Task: estimate the HSE06 result for Ni at the Si position in 4H-CSi (charge-state-specific ground-state geometry) (remark: not checked against measurements).
Answer: ε(-/0) − E$_{v}$ 0.91 eV, dε(0/-1)/dP, referenced to the VBM 8 meV/GPa and rate of change with pressure of E$_{C}$ − E$_{T}$ for the (0/-1) level -5 meV/GPa

Q: What does r²SCAN give for P on O's site in monoclinic HfO2 (space group P21/c) (on the O site with 3 Hf neighbours at a mean 2.08 Å, net spin 0 μB at charge +7 and 1 μB at charge +6) (remark: it has rearranged away from the named sites; one charge is never the lowest (negative U); an unsure charge correction; this method missed its lab check)?
A: The ε(6+/7+) − E$_{v}$ is 2.03 eV and the E$_{c}$ − ε(6+/7+) is 2.56 eV.

Q: What does HISS give for a substitutional O atom in Ge (total spin moment of 0 μB in the 0 charge state and 1 μB in the -1 charge state) (remark: it has rearranged away from the named sites; this method missed its lab check)?
A: The ε(-/0) − E$_{v}$ is 0.44 eV and the E$_{c}$ − ε(-/0) is 0.63 eV.
Experimentally, Ge (Fd-3m) has a defect level above the valence band of 0.3 eV (for O, acceptor (0/-), substitutional).

Q: What does DD-RSH-CAM give for Cr at the W position in 2H-Se$_{2}$W (remark: less sure for a partly filled d or f shell; a charge may not be stable; this method missed its lab check)?
A: The ε(2-/-) − E$_{v}$ is 1.48 eV and the E$_{c}$ − ε(2-/-) is 0.03 eV.